DFT results

formula & space group & system & functional & remark & calculated band gap [eV] \\
\hline
tetragonal SnYLa₂ & P4/mmm, no. 123 & - & HSE06 & - & 0.00 \\
trigonal AuBa₂ & P-3m1, no. 164 & +1.5% shear strain between [11-20] and [0001] & PBEsol & - & 0.00 \\
rhombohedral ordered PbS₀.₈Te₀.₂ & R-3m, no. 166 & - & r2SCAN+rVV10 & - & 0.66 \\
orthorhombic PdRb₂S₂ & Immm, no. 71 & on the lattice of K2PdS2 & CAM-B3LYP & - & 5.13 \\
tetragonal TaAsO₅ & P4/nmm, no. 129 & -3.6% uniaxial strain along [110] & HSE06 & - & 5.74 \\
hexagonal Ag₃Ru & P-6m2, no. 187 & on the lattice of RuRh3 & r2SCAN & - & 0.00 \\
Ba2Er2O5 & C2/m & +0.75% biaxial strain in the (010) plane & r2SCANh & - & 4.22 \\
MgZrP2 & R-3m & - & HSE06 & - & 0.00 \\
tetragonal MgCaPH & P4/nmm, no. 129 & - & rMGGAC & - & 1.90 \\
RuN2 & Pnnm & at 9 GPa & PBEsol+DMFT & - & 0.00 \\
orthorhombic Rh₅Ta₃ & Cmmm, no. 65 & - & LAK & - & 0.00 \\
monoclinic ZrTl₂Cl₄IBr & Cm, no. 8 & - & HSE06 & - & 3.51 \\
hexagonal PtMgP & P-6m2, no. 187 & on the lattice of MgNiP & HSE06 & - & 0.00 \\
NbGeAs & I4mm & - & TM & - & 0.00 \\
SrCaW2O8 & I-4 & - & HSE06 & - & 5.86 \\
tetragonal VBa₂O₄ & I4/mmm, no. 139 & - & vdW-DF2 & - & 0.00 \\
Li2ThSnSe4 & P2/m & -1% biaxial strain in the (001) plane & MGGAC & - & 1.05 \\
rhombohedral Sn₄CuPd₂ & R-3m, no. 166 & - & r2SCAN & - & 0.00 \\
monoclinic ordered Ge₀.₆₂₅Si₀.₃₇₅ & Cm, no. 8 & - & B3LYP+SOC & - & 1.38 \\
orthorhombic Al₂Pt₂AgLa & Cccm, no. 66 & - & HSE06 & - & 0.00 \\
trigonal ordered Mg₀.₂₅Cd₀.₇₅Se₀.₂₅Te₀.₇₅ & P3m1, no. 156 & - & HSEsol & - & 1.37 \\
rhombohedral HfCaN₂ & R-3m, no. 166 & - & TASK & - & 1.43 \\
rhombohedral RbSbTe₂ & R-3m, no. 166 & - & HSE06 & - & 1.14 \\
hexagonal AlRuTi₄C₂ & P-6m2, no. 187 & on the lattice of Zr4RuAlC2 & HSE12s & - & 0.00 \\
monoclinic AuNCO & P2₁/m, no. 11 & on the lattice of AgNCO & HSE06+D3 & - & 4.01 \\
GeH & R-3m & - & LDA & doubtful: it relaxed to a cell whose proportions differ from the given one's by over 8% & 0.68 \\
monoclinic ordered In₀.₂₅Ga₀.₂₅Al₀.₅N & C2/m, no. 12 & - & LDA & - & 1.95 \\
monoclinic PbSn₂Si & C2/m, no. 12 & - & LDA & - & 0.00 \\
Mo2Al & I4/mmm & - & HSE06 & - & 0.00 \\
hexagonal TaGe & P-6m2, no. 187 & - & vdW-DF & - & 0.00 \\
monoclinic BiAg₅Ba₂Se₅S & Cm, no. 8 & - & r2SCAN & - & 1.15 \\
monoclinic SnSrTe₂ & Cm, no. 8 & - & vdW-DF & - & 1.01 \\